| Formula | Space group | System | Functional | Remark | Result |
|---|---|---|---|---|---|
| the aqueous reaction Br2 + AlCl2(SbH2)(H2O) → SbH2Br + AlBrCl2(H2O) | - | undissociated molecules at 1 mol/L in pure water, no explicit solvent | PBE0-D3(BJ)/SMD//B3LYP-D4 | checked against only a few measurements | Gibbs free energy change for the reaction at 25 °C -286.3 kJ/mol |
| adsorbed antimony cluster of 3 atoms on clean InP(110) | - | adsorption only, no surface reaction | rev-vdW-DF2 | the same calculation in r2SCAN+rVV10 missed its lab check | energy of the heaped or upright form relative to the flat-lying form 0.54 eV |
| rupture of the Si–N linkage of Si(CH₃)(NH₂)₂-NHSiH₃ (a molecular model of SiCN) on attack by HF together with H₃PO₄ in water | - | 1 M pre-complexed etchant, +3 explicit H2O, associative route | LC-ωPBE-D3(BJ)/SMD//B3LYP-D4 | this method missed its lab check; probably overstates the barrier, as another protonated group would leave first; another of the molecules may react from a side branch more easily; ωB97M-V's Si-N barriers are far below those from measured etch rates | effective activation Gibbs energy at 25 °C (maximum rise above the lowest preceding minimum, reactants included) 40.6 kJ/mol; common logarithm of the transition-state theory (TST) rate per bond per second with 1 molar pre-associated etchant at 25 °C 5.7 |
| substitutional Ag impurity at a lattice site 0.7 Å beneath the (111) surface of Mo | - | - | r2SCAN+rVV10 on rescaled rev-vdW-DF2 geometries | the same calculation in rev-vdW-DF2 missed its lab check on pure metals | substitutional energy of Ag at the Mo site (μ_Ag and μ_Mo from the pure solids) 1.05 eV; energy of the impurity at this site relative to the same kind of site 5.2 Å deep (negative means more stable here) -1.30 eV |
| SiHCl₂I + HI → SiHClI₂ + HCl (gas-phase protonolysis) | - | - | transition-state theory with Eckart tunneling on ωB97M-V//ωB97X-D3(BJ) | this method missed its lab check on rates | decadic logarithm of the reaction rate constant in cm³ per molecule per second at 100 °C in the high-pressure limit -37.1; decadic logarithm of the reaction rate constant in cm³ per molecule per second at 200 °C in the high-pressure limit -32.1; decadic logarithm of the reaction rate constant in cm³ per molecule per second at 300 °C in the high-pressure limit -28.8; decadic logarithm of the reaction rate constant in cm³ per molecule per second at 400 °C in the high-pressure limit -26.4 |
| the aqueous cleavage of the Ta-O bond of TaO(OH)2-OTaO(OH)2 (a cluster model of Ta2O5) by H3PO4 | - | 6 further explicit waters, etchant at 1 mol/L, an alternative to the lowest path found, a path on which the metal first binds the new group | LC-ωPBE-D3(BJ)/SMD//B3LYP-D4 | this method missed its lab check; the metal has fewer neighbors than in many solids, so may react far more easily than its film; the metal may hold too few waters; ωB97M-V's barriers on metals are below measured ones; forms with a further bridge, which can be much lower, were left out | effective activation Gibbs energy at 25 °C (maximum rise above the lowest preceding minimum, reactants included) 73.3 kJ/mol |
| the aqueous cleavage of the Si-Si bond of SiH(OSiH3)2-SiH3 (a cluster model of silicon's native oxide) by HF2⁻ with NH4⁺ | - | 3 further explicit waters, etchant at 1 mol/L, its parts already together, an alternative to the lowest path found, associative path | ωB97M-V/C-PCM//B3LYP-D4 | this method missed its lab check | effective activation Gibbs energy at 25 °C (maximum rise above the lowest preceding minimum, reactants included) 92.6 kJ/mol |
| amorphous In2O3 | - | In atom (bonded to 5 O; 3.42 Å from the defect) at an O vacancy (charge 0; the missing O was bonded to 4 In; nearest metals In at 1.7 Å, In at 2.0 Å, In at 2.3 Å, In at 2.7 Å and In at 3.4 Å) | HSE06 on r2SCAN geometries | such values missed their lab check, which had only other elements; a learned potential made the glass | ¹¹⁵In NMR quadrupolar coupling parameter C_Q 334 MHz |
| added Co atom in a-TiSi₂O₆ | - | cell average, taking the minimum-energy configuration from each cell | PBEsol on r2SCAN geometries | not checked against measurements; a learned potential made the glass; charge or spin leaves the guest in some cells; an electronic state is unsure; this method may prefer other sites | acceptor ionization energy (0/−) 3.31 eV |
| splitting of the germanium model compound GeH₂(GeH₃)-GeH₃ at the Ge-Ge bond by the HF₂⁻ anion in water | - | 1 extra explicit H2O, etchant concentration 1 mol/L, direct, adduct-free | LC-ωPBE-D3(BJ)/SMD//B3LYP-D4 | this method missed its lab check; a lower path may exist; with so few waters the barrier may be far off; ωB97M-V's barriers for Ge and SiGe are far above those from measured etch rates | effective activation Gibbs energy at 25 °C (maximum rise above the lowest preceding minimum, reactants included) 160.3 kJ/mol; log10 of the per-bond transition state theory rate in s⁻¹ at 25 °C in 1 M etchant -15.3 |
| amorphous multicomponent oxide with In, Ga and Zn cations in a mole ratio of 3:1:1 | - | O atom (bonded to 1 In, 2 Ga and 1 Zn; 3.35 Å from the defect) at an O vacancy (charge +2; the missing O was bonded to 1 In, 1 Ga and 1 Zn; nearest metals In at 2.1 Å, Ga at 2.1 Å, Zn at 2.4 Å, In at 3.2 Å and Ga at 3.3 Å) | DFT (r2SCAN) | not checked against measurements; a learned potential made the glass; without the cell's charged background, about 0.2 eV higher per unit of positive charge; with the core hole its sign may differ | initial-state O 1s core-level binding energy shift relative to the O average in the defect-free film 0.59 eV; defect-induced initial-state shift in the O 1s binding energy of the same atom 0.18 eV |
| the gas-phase oxidative addition Rh(MeCp) + Cl2 → Rh(MeCp)Cl2 | - | - | r2SCAN-D4//ωB97X-D3(BJ) | the same calculation in ωB97M-V missed its lab check on transition metals' reaction enthalpies | ΔrH(298 K) -503.4 kJ/mol |
| Nb | Im-3m | in shear on (110) along [1-10], other stresses relaxed | DFT-PBEsol | - | τ_true at shear strain γ = 1.4% 0.94 GPa; τ_true at shear strain γ = 3.5% 2.16 GPa |
| aqueous reaction [La(HSO₄)(H₂O)₇]2+ + H₂O ⇄ [La(SO₄)(H₂O)₈]+ + H+ | - | ligand, in any protonation state: sulfate | PBE0-D3(BJ)/SMD//B3LYP-D4 with no outer waters and a literature proton hydration energy | the same calculation in ωB97M-V/SMD missed its lab check; the method's mean absolute error on like measurements is 4.1 log units | acid dissociation constant (pKa) at 25 °C 1.2 |
| hydroxylated wz-ZnO(0001) (5.6 μ-OH nm⁻²) | - | F atom (bonded to Mo, and to Zn of the surface) of intact adsorbed MoF6, at a coverage of 0.92/nm² | r2SCAN+rVV10 | the slab has an unscreened polarization field; partly dissociated, with a bond stretched by over 18%; a bond of the surface opens | F–Mo bond length 2.11 Å; fluorine–zinc bond distance to the surface 2.15 Å; height along the surface normal, measured from the adsorbate-free slab's topmost heavy atom 0.3 Å |
| amorphous In-Ga-Zn oxide (In:Ga:Zn = 5:1:3) | - | O atom (of a hydroxyl; neighbours In at 2.24 Å (which has 5 O), In at 2.25 Å (6 O), In at 2.26 Å (5 O); H at 1.023 Å; 1.02 Å from the defect) at an O vacancy holding two H (charge +2; as one H on metal and a hydroxyl; the missing O was bonded to 2 In and 2 Zn; nearest metals In at 1.9 Å, Zn at 2.1 Å, Zn at 2.2 Å, In at 2.6 Å and Zn at 3.7 Å) | LAK ΔSCF on r2SCAN geometries | a learned potential made the glass; without the cell's charged background, about 0.2 eV higher per unit of positive charge | O 1s core-level binding energy shift relative to the O average in the defect-free film 1.24 eV |
| unpassivated Cu(110) surface | - | reaction SiH2Cl2 → SiH2Cl* + Cl* (dissociative adsorption), 1.08 nm² slab cell | rev-vdW-DF2//r2SCAN+rVV10 | r2SCAN+rVV10 missed its lab check on barriers; a lower path may exist; other bonds change too | Ea,rev 0.98 eV |
| uncovered amorphous InGaZnO₄ | - | band of the umbrella of CH3 bonded to Ga (one mode per cell) at the reacting site before the step AlMe2* → AlMe* + Me* (earlier: AlMe3 monomer dissociates at its bond to Me), lateral cell size 1.2 nm² | r2SCAN+rVV10 | not checked against measurements; one small patch, and a learned potential made the glass | IR intensity per cell from the dynamic dipole normal to the surface 1.5 km/mol |
| Si–O bond-breaking reaction between H2O and the organosilicate low-k model compound Si(CH₃)(OH)₂-OSiH₃ in the aqueous phase | - | pure water, 2 explicit water molecules added, via the associative pathway | ωB97M-V/SMD//B3LYP-D4 | this method missed its lab check | Gibbs free energy of the reactant complex relative to the separated reactants at 25 °C 15.6 kJ/mol; free energy of activation from the separated reactants to the first transition state at 25 °C (Si–O bond formation with 2 hydrogen transfers) 111.7 kJ/mol; G_rel of the 1st intermediate (adduct, T = 25 °C, referenced to separated reactants) 111.1 kJ/mol; Gibbs free energy change from the separated reactants to the second intermediate, an adduct, at 25 °C 56.6 kJ/mol; TS3 free energy relative to infinitely separated reactants (Si–O scission with 3 H transfers, T = 25 °C) 116.5 kJ/mol; free energy of the product complex with respect to the isolated reactants at 25 °C 28.6 kJ/mol |
| Ge replacing Al at the (211) twin in θ CuAl₂ | - | A = 0.74 nm² per solute | RPBE | not checked against measurements | min E_seg vs. substitutional solute in bulk CuAl₂ (E_seg < 0: segregation favored) 0.01 eV |
| nickel monosilicide (NiSi) | No. 62 | Al_Si–C_Ni pair with C off-center, MnP structure, 96-atom host supercell | PBEsol on rescaled r2SCAN geometries | not checked against measurements; may include binding to the vacancy beside C; the interaction reaches far, so further shells and periodic images may matter; only an order of magnitude, with no vibrational entropy | log₁₀ K_pair at 100 °C (dilute-limit equilibrium ratio of pair concentration to the product of isolated-solute concentrations, all per host atom) 4.0; log₁₀ K_pair at 400 °C (dilute-limit equilibrium ratio of pair concentration to the product of isolated-solute concentrations, all per host atom) 2.5 |
| clean (0001) face of Al₂O₃ in the alpha phase | - | surface O atom (bonded to 2 Al, and to Si of the adsorbate; 0.1 Å above the adsorbate-free surface's top heavy atom) beside reacted SiMe2Cl2 (split into C2H6ClSi (on O) and Cl (on Al)), at a coverage of 0.73/nm² | r2SCAN ΔSCF on r2SCAN+rVV10 geometries | its lab check passed, but had no case like this; other products may be lower | binding energy Eb of the oxygen 1s level with respect to the vacuum level of the surface without adsorbates (calibrated to one measured line) 536.99 eV; O 1s core-level shift with respect to the substrate line 1.65 eV; O 1s BE shift from the substrate line (initial-state part only) 1.50 eV; final-state term of ΔEB(O 1s) relative to the substrate peak 0.15 eV |
| α-quartz silica | - | Mg dopant on a Si site paired with a Sn dopant on a Si site, charge -1, spin 1/2, about C1 symmetry, nucleus: Sn with 4 O at 1.90 to 1.93 Å, part of the defect, 1.93 Å from the atom with the most spin | r2SCAN on HSE06 geometries | HSE06, which gave the structure, may spread the hole too far; the isotropic part lacks core polarization | isotropic ¹¹⁹Sn hyperfine coupling constant A_iso 495 MHz; A_dip(¹¹⁹Sn) (A∥ = A_iso + 2A_dip) -10.6 MHz |
| H-terminated Ge(100)-(2×1) with one H per dimer atom | - | reaction Ge-H* + MgCp2 → Ge-C5H5* + MgH(C5H5) (ligand's swap with surface hydrogen), 1.28 nm² slab cell | RPBE//r2SCAN+rVV10 | not checked against measurements; no saddle was found | Ea from the adsorbed state 1.10 eV; maximum uphill energy along the full pathway through desorption, from any state to any later one 1.71 eV |